Computed values

We ran hybrid DFT (HSE06) on a slab cut parallel to the (001) plane of IrBiO₄ (film thickness ~7 Å, plane indexed on the ordered lattice, As replacing the outermost Bi atoms) and found that its calculated minimum direct energy gap is 0.357 eV. We ran r2SCAN+rVV10 on a vanadium atom occupying a Nb lattice site in NbMnPd₂ [P4/mmm] (1 out of 8) and found that its density of states N(E) averaged over approximately EF ± 0.4 eV is 0.492 states/eV per atom, its spin polarisation near the Fermi level is -60.97 %, its total spin moment ms of the cell is 18.6 Bohr magnetons and its max. atomic spin moment ms is 3.626 Bohr magnetons. When HfVO4 [P21/c] is calculated with HISS, the max. atomic spin moment ms is 0.848 Bohr magnetons. We ran GW (G₀W₀@r2SCAN) on Ir₃RhP₈ [P1] and found that its calculated Eg is 1.2 eV.